Simulation summary

Q: What does GGA-PBE give for Mn3Fe9B2P4 in P-62m?
A: The density is 6.99 g/cm³, the energy above competing phases is 89 meV/atom, the cohesive energy is 4.95 eV/atom and the states at Fermi level is 0.58 per eV per atom.